Simulation summary

Crystal & Space group & System & Method & Remark & Result \\
\hline
monoclinic Mn₃K₂S₄ & P2/c & neutral hydrogen interstitial, 36-atom supercell, elemental reference states & HSE & not the ground state; doubtful: it includes the strain energy of another functional's geometry & E_f 1.02 eV \\
monoclinic PtSSe & Pm & 2D form, number of layers: 1 & HSE06+D3 & - & ionization potential 6.38 eV \\
rhombohedral NpB₂C & R-3m & phosphorus replacing boron, substitution level 1/12 & HSE & - & electronic density of states near the Fermi level (within about 0.4 eV) 0.211 states/eV per atom; DOS spin polarization near EF 28.56 %; net spin magnetic moment per cell 21.53 μ_B; largest local magnetic moment (spin contribution) 3.313 μ_B \\
monoclinic Hf₃Ba₂O₈(110) surface & C2/m & d_slab = 11.4 Å & r²SCAN & doubtful: two programs disagree under PBEsol & computed electronic band gap 4.05 eV \\